DFT results

compound & theory & remark & energy relative to the lonsdaleite structure [meV/atom] \\
\hline
c-Si & PBEsol & doubtful: it includes the strain energy of another functional's geometry & -9.75 \\